(001)-oriented ordered In$_{0.5}$Ga$_{0.5}$Bi surface (space group No. 137), 14.8 Å thick film / rSCAN / calculated E$_{gap}$: 0.00 eV